DFT results

Formula, Space group, Case, Theory, Remark, Ballistic conductance normalized to the clean-film value in the same crystallographic direction
NiSi, Pnma, "free-standing 0.84 nm thick (001) film, 12 atomic layers, both faces Si-terminated and cut 0.59 Å above the next Ni layer, with 5.9 O atoms/nm² adsorbed in an ordered layer on the top face, 300 K, current along [010]", PBEsol on rescaled r2SCAN geometries, not checked against measurements; for the clean film: a slightly lower magnetic state may exist, 0.824
MoP, P-6m2, "free-standing 0.8 nm thick (0001) film, 5 atomic layers, both faces Mo-terminated, with 5.5 O atoms/nm² adsorbed in an ordered layer on the top face, 300 K, current along [1-100]", r2SCAN, "not checked against measurements; for the clean film: magnetic here, unlike the bulk, perhaps spuriously; for the clean film: functionals differ widely on its moments", 0.882
Rh, Fm-3m, "free-standing 1.1 nm thick (111) film, 5 atomic layers, with 8 F atoms/nm² adsorbed in an ordered layer on the top face, 300 K, current along [10-1]", RPBE on rescaled r2SCAN geometries, not checked against measurements; for the clean film: functionals differ widely on its moments, 0.803
NbAs (niobium arsenide), No. 109, "unsupported 1.77-nm-thick nanosheet with (001) faces, made, 12 atomic layers, unlike faces with the top one Nb-terminated, with 8.3 O atoms/nm² adsorbed in an ordered layer on the top face, 300 K, current along the more conductive in-plane <100> axis", r2SCAN, "not checked against measurements; for the clean film: magnetic here, unlike the bulk, perhaps spuriously", 1.02
Ir (iridium), No. 225, "unsupported 0.68-nm-thick nanosheet with (110) faces, made, 5 atomic layers, with 9.5 O atoms/nm² adsorbed in an ordered layer on the top face, 300 K, current along [1-10]", r2SCAN, "not checked against measurements; for the clean film: magnetic here, unlike the bulk, perhaps spuriously; for the clean film: functionals differ widely on its moments", 0.794
TiSi2 (titanium disilicide), No. 70, "unsupported 1.07-nm-thick nanosheet with (001) faces, made, with a the shortest axis and c the longest, 5 atomic layers, with 5.1 N atoms/nm² adsorbed in an ordered layer on the top face, 300 K, current along [100]", RPBE on rescaled r2SCAN geometries, not checked against measurements; for the clean film: functionals differ widely on its moments, 0.901